Computed values

Task: estimate the DFT-PBEsol result for the Vac_N (q = 0) defect in C1 Mg2 N1 Zr4 in P-3m1, No. 164 (supercell size: 32 atoms).
Answer: density of states within about 0.4 eV of the Fermi level 0.711 states/eV per atom

Q: What does r2SCAN+D3(BJ) give for a 2D slab of Nb1 Sb1 Se4 in C2/m, No. 12 (2-layer)?
A: The work function is 5.38 eV.